Calculated properties

r²SCAN gives Ba₂SbBr (R3̄m, #166) (with the lattice vectors of Ba₂BiBr) a G_Hill of 12.36 GPa, a Young's modulus E in the Hill approximation of 30.77 GPa, an elastic constant C11 of 42.38 GPa, an elastic constant C12 of 13.58 GPa and an elastic constant C13 of 13.62 GPa.
MACE-MPA-0 (machine-learned potential) gives MgCo2AsP (I4mm) a G_Hill of 25.44 GPa, a Young's modulus E in the Hill approximation of 71.33 GPa, an elastic constant C11 of 170.3 GPa, an elastic constant C12 of 82.10 GPa, an elastic constant C13 of 96.99 GPa and an elastic constant C33 of 211.9 GPa.
MACE-MPA-0 (machine-learned potential) gives Hf₃Fe (Pnma, #62) a G_Hill of 37.07 GPa, a Young's modulus E in the Hill approximation of 99.86 GPa, a relative energy vs. the Cmcm polymorph of 15.12 meV/atom, a Poisson's ratio (Hill) of 0.347, a speed of sound (longitudinal, polycrystalline) of 3.541 km s⁻¹ and a polycrystalline transverse sound velocity of 1.714 km s⁻¹.
Stillinger-Weber (force field) predicts that HgZn4S5 (I-4) has a G_Hill of 24.54 GPa, a Young's modulus E in the Hill approximation of 66.97 GPa, an elastic constant C11 of 111.9 GPa, an elastic constant C12 of 65.56 GPa, an elastic constant C13 of 69.22 GPa and an elastic constant C33 of 110.5 GPa.